{"compound": "wurtzite GaN", "space_group": "P63mc", "system": "Mo on Ga's site, charge +3", "method": "PBEsol (partly with r²SCAN force constants) + T-matrix", "remark": "not checked against measurements; the defect's scattering is probably a little low; a weak resonance can come from the cell's size; from a small supercell, whose images affect the defect strongly", "resonance frequency for phonon scattering [THz]": 7.4}
{"compound": "diamond-cubic germanium", "space_group": "Fd-3m", "system": "substitutional O atom, neutral, O relaxed off the site", "method": "HSE06 (partly with r²SCAN force constants) + T-matrix", "remark": "not checked against measurements; from a small supercell, whose images affect the defect strongly; rough, as an atom is too loosely held to be harmonic; rough, as it relaxed to another structure than r2SCAN's; that move may be an artifact of one k-point; rough, as its distortion may be an artifact of one k-point", "resonance frequency for phonon scattering [THz]": 0.84}
{"compound": "zinc-blende GaAs", "space_group": "F-43m", "system": "Ni on Ga's site, charge -1, 2 unpaired electrons", "method": "PBEsol (partly with r²SCAN force constants) + T-matrix", "remark": "not checked against measurements; the defect's scattering is probably a little low; a weak resonance can come from the cell's size; leaves out scattering by the defect's spin or reorientation; from a small supercell, whose images affect the defect strongly; sensitive to a small gap between the defect's levels", "resonance frequency for phonon scattering [THz]": 1.1}
{"compound": "3C-carborundum", "system": "Si-site Fe, neutral", "method": "PBEsol (partly with r²SCAN force constants) + T-matrix", "remark": "not checked against measurements; from a small supercell, whose images affect the defect strongly", "resonance frequency for phonon scattering [THz]": 6.4}
{"compound": "cubic diamond (carbon)", "system": "substitutional Y atom, charge -1", "method": "HSE06 (partly with r²SCAN force constants) + T-matrix", "remark": "not checked against measurements; from a small supercell, whose images affect the defect strongly", "resonance frequency for phonon scattering [THz]": 3.6}
{"compound": "rhombohedral IGZO", "space_group": "R3m", "system": "Ga-site Au, ordered model, neutral", "method": "PBEsol (partly with r²SCAN force constants) + T-matrix", "remark": "not checked against measurements; the real, disordered material conducts heat much less well", "resonance frequency for phonon scattering [THz]": 1.4}
{"compound": "diamond cubic elemental silicon", "system": "substitutional Au atom, charge -1", "method": "HSE06 (partly with r²SCAN force constants) + T-matrix", "remark": "not checked against measurements; rough, as its electronic state depends on the k-points; the force constants are rough", "resonance frequency for phonon scattering [THz]": 1.8}
{"compound": "cubic magnesium monoxide", "space_group": "Fm-3m", "system": "Mg-site In, charge +1", "method": "r²SCAN + T-matrix", "remark": "not checked against measurements; the defect's scattering is probably a little low; a weak resonance can come from the cell's size", "resonance frequency for phonon scattering [THz]": 4.7}